Simulation summary

compound	symmetry	system	method	result
CsRbSF6	P3m1	-	OFR2	m_e* 1.22 m0
Al6AsSb5	P3m1	-	TASK	m_e* 0.21 m0
SnMgCuAgTe4	I-4	[001] axis strained by +2%, remaining dimensions unchanged	B3PW91	calculated band gap E_g 1.1 eV
SnBaLi2O4	I-42m	-	rigid-ion Morse (force field)	shear modulus (VRH average) 21.14 GPa; Young's modulus (Voigt–Reuss–Hill average) 57.58 GPa; elastic modulus C11 131.7 GPa; elastic modulus C12 66.52 GPa; elastic modulus C13 36.05 GPa; elastic modulus C33 99.50 GPa